{"compound": "O vacancy with added H near the interface of orthorhombic Hf0.5Zr0.5O2(100) on amorphous SiO2", "system": "in o-Hf0.5Zr0.5O2, 0.3 Å away from interface 1", "method": "HISS", "remark": "one site in one model; a metastable level in HSE06; includes a wider rearrangement of the stack; the same calculation in HSE06 missed its lab check", "CTL (0/-1) relative to the o-Hf0.5Zr0.5O2 VBM [eV]": 4.41}